Computed values

Within HSE06, monoclinic ordered Sn0.125Ge0.125Si0.75 in Pm (remark: doubtful: the step to a band edge, which was taken from another method's bands, may not hold here) is found to have a calculated direct gap Eg,dir of 0.916 eV.